DFT results

Crystal	Symmetry	Case	experimental value	Theory	Result
LiB5O2N4	No. 115	-	-	DFT (r2SCAN)	theoretical density 3.29 g/cm3; E_hull (compound itself excluded from the hull) 98 meV atom⁻¹; cohesive energy (E_coh) 6.46 eV atom⁻¹
(210)-oriented tetragonal perovskite BaTiO3 surface	-	-	-	DFT (r2SCAN)	ionization potential (IP) 5.62 eV
Ti2Nb7MoTe16	No. 187	double counting: fixed, bands: r2scan, kelvin: 600	-	r2SCAN+DMFT at 600 K with a fixed double counting, paramagnetic	gap in the paramagnetic DMFT spectral function 0.0 eV; largest dynamically screened local magnetic moment along a single axis in the paramagnetic phase (DMFT) 0.96 μ_B; highest DMFT-calculated instantaneous local moment along the quantization axis 1.79 μ_B
YRuVO6	Pc	-	-	DFT (r2SCAN)	theoretical density 5.09 g/cm3; E_hull (compound itself excluded from the hull) 63 meV atom⁻¹; cohesive energy (E_coh) 6.10 eV atom⁻¹; electronic density of states at the Fermi level N(E_F) 0.11 per eV per atom
TmScS3	Pnma	-	-	DFT (r2SCAN)	atomic volume 20.8 Å³/atom
MoBe4C3	No. 194	-	-	hybrid DFT (HSE06)	calculated VBM–CBM gap 0.86 eV
YPaO4	No. 141	-	-	DFT (r2SCAN)	G 88 GPa; E 232 GPa
TaSn	No. 141	-	-	DFT (r2SCAN)	calculated VBM–CBM gap 0.00 eV
Sr8Ti8C9	No. 129	-	-	DFT (r2SCAN)	atomic volume 25.1 Å³/atom
SrW5Ge3	No. 63	-	-	DFT (r2SCAN)	theoretical density 12.39 g/cm3; E_hull (compound itself excluded from the hull) 293 meV atom⁻¹; cohesive energy (E_coh) 5.82 eV atom⁻¹; electronic density of states at the Fermi level N(E_F) 0.40 per eV per atom
Mn3Fe9O16	Pm	-	-	r2SCAN+U	theoretical density 4.97 g/cm3; E_hull (compound itself excluded from the hull) 4 meV atom⁻¹
Y6O8(O2)	C2/m	-	-	DFT (r2SCAN)	theoretical density 5.35 g/cm3; E_hull (compound itself excluded from the hull) 37 meV atom⁻¹; cohesive energy (E_coh) 6.91 eV atom⁻¹
Ca3Co2O5	No. 5	-	-	r2SCAN+U	highest magnetic moment on any atom 2.41 μ_B; J_s 0.00 T; E(lowest non-FM order) − E(FM) -83 meV per magnetic atom
(101)-oriented L10 NiPd surface	No. 123	-	-	DFT-PBEsol	surface energy σ 1.88 J/m²
CuNiF8	No. 44	-	-	the RPA on formation and cohesion (on r2SCAN's orbitals)	RPA formation energy -1.07 eV atom⁻¹; RPA cohesive energy 2.40 eV atom⁻¹
RhTl3H6	No. 166	nonmagnetic calculation	-	DFT (r2SCAN)	ΔE_f 0.08 eV atom⁻¹
Mn2Sn2O5	Cmcm	-	-	r2SCAN+U+rVV10	theoretical density 5.83 g/cm3; E_hull (compound itself excluded from the hull) 60 meV atom⁻¹
VNiC	No. 147	-	-	DFT (r2SCAN)	atomic volume 9.9 Å³/atom
Nb2SeS2	P6322	-	-	r2SCAN+rVV10	atomic volume 19.1 Å³/atom
LaHfFe2	Pmmn	-	-	DFT (r2SCAN)	ΔE_f 0.16 eV atom⁻¹
KBa2SrCrTiRu2O12	Cmme	-	-	DFT (r2SCAN)	ΔE_f -2.40 eV atom⁻¹
MgZn2P2	No. 164	-	-	LAK	theoretical density 4.07 g/cm3
LiSm2YTe5	No. 12	-	-	DFT (r2SCAN)	theoretical density 5.66 g/cm3; E_hull (compound itself excluded from the hull) 5 meV atom⁻¹
YZrIrO6	No. 29	-	-	DFT (r2SCAN)	theoretical density 7.02 g/cm3; E_hull (compound itself excluded from the hull) 46 meV atom⁻¹; cohesive energy (E_coh) 6.39 eV atom⁻¹
Cu9Mg8Fe3Sb4O27	No. 189	-	-	r2SCAN+U	bulk elastic modulus 138 GPa
CuTaF6	No. 87	-	-	hybrid DFT (HSE06)	calculated VBM–CBM gap 2.87 eV
In3SbS4	P4/mmm	-	-	r2SCAN+rVV10	net spin moment 0.00 μB/atom
Cu3MnInSnO6	No. 5	-	-	r2SCAN+U	theoretical density 6.01 g/cm3; E_hull (compound itself excluded from the hull) 28 meV atom⁻¹
YScO3	R-3	-	YScO3 (amorphous): band gap = 6.0 eV (film)	hybrid DFT (HSE06)	calculated VBM–CBM gap 6.21 eV
AsTeCl	No. 158	-	-	r2SCAN+rVV10	net spin moment 0.00 μB/atom
Ti3Mn4AlH	No. 47	-	-	DFT (r2SCAN)	net spin moment 0.90 μB/atom
Bi2Po2S	No. 166	-	-	r2SCAN+D4	net spin moment 0.00 μB/atom